Within r2SCAN, the (001) facet of MoCo2B4 in Immm, No. 71 (film 6.2 angstroms in thickness) is found to have a near-Fermi-level density of states (DOS, window half-width ≈ 0.2 eV) of 0.595 states/eV per atom. Within PBE, the (010) facet of Ti5Nb in Cm, No. 8 (film 7.1 angstroms in thickness) is found to have a near-Fermi-level density of states (DOS, window half-width ≈ 0.2 eV) of 1.413 states/eV per atom. Ta2NbP3 in Amm2, No. 38 was studied in PBE, where its near-Fermi-level density of states (DOS, window half-width ≈ 0.2 eV) equals 0.167 states/eV per atom. Within PBEsol, the (010) surface of Ru2PAs in Pmc21 (12.9 Å film) is found to have a near-Fermi-level density of states (DOS, window half-width ≈ 0.2 eV) of 0.519 states/eV per atom. Within PBEsol, the (11-20) surface of HfVN2 in P-6m2 (7.1 Å film) is found to have a near-Fermi-level density of states (DOS, window half-width ≈ 0.2 eV) of 0.610 states/eV per atom. The (10-10) facet of NbTiN2 in P-3m1, No. 164 (film 10.1 angstroms in thickness) was studied in PBEsol, where its near-Fermi-level density of states (DOS, window half-width ≈ 0.2 eV) equals 0.542 states/eV per atom. Within r2SCAN+SOC, a (110) film of LaSe (about 8 Å thick, with yttrium in place of the outermost lanthanum) is found to have a near-Fermi-level density of states (DOS, window half-width ≈ 0.2 eV) of 0.538 states/eV per atom. Within LDA, the (11-20) surface of HfZrC2 in R-3m (9.9 Å film) is found to have a near-Fermi-level density of states (DOS, window half-width ≈ 0.2 eV) of 0.341 states/eV per atom.